{"formula": "monoclinic HfO2", "sg": "P21/c", "case": "Sn on Hf's site next to interstitial O, charge 0, on the O site with 3 Hf at 2.04 to 2.14 Å", "xc": "r2SCAN meta-GGA", "remark": "such values missed their lab check", "initial-state ΔBE(O 1s) vs. defect-free crystal (single atom at r = 2.9 Å from defect center) [eV]": -0.13, "initial-state ΔBE(O 1s) vs. defect-free crystal (single atom at r = 3.3 Å from defect center) [eV]": 0.30, "initial-state chemical shift of the O 1s binding energy with respect to the defect-free host, averaged over 3 atoms located 3.4 Å from the center of the defect [eV]": 0.00, "initial-state ΔBE(O 1s) vs. defect-free crystal (single atom at r = 3.8 Å from defect center) [eV]": -0.15}
{"formula": "alpha-quartz SiO2", "sg": "P3221", "case": "C on Si's site next to interstitial Li, charge -1", "xc": "r2SCAN meta-GGA", "remark": "such values missed their lab check", "initial-state ΔBE(O 1s) vs. defect-free crystal (single atom at r = 3.9 Å from defect center) [eV]": -0.29, "initial-state ΔBE(O 1s) vs. defect-free crystal (single atom at r = 4.0 Å from defect center) [eV]": -0.38, "initial-state ΔBE(O 1s) vs. defect-free crystal (single atom at r = 4.2 Å from defect center) [eV]": -1.20, "initial-state ΔBE(Si 2p) vs. defect-free crystal (single atom at r = 4.2 Å from defect center) [eV]": -0.52, "initial-state ΔBE(O 1s) vs. defect-free crystal (single atom at r = 4.4 Å from defect center) [eV]": -0.66, "initial-state ΔBE(O 1s) vs. defect-free crystal (single atom at r = 4.6 Å from defect center) [eV]": -1.24}